First-principles data

monoclinic Bi2CdCaS4Br2 (space group C2/m)
functional: vdW-DF-cx
remark: doubtful: it includes the strain energy of another functional's geometry
formation energy referenced to the C2/m phases of CaBiS2Br and CdBiS2Br: -15.18 meV atom⁻¹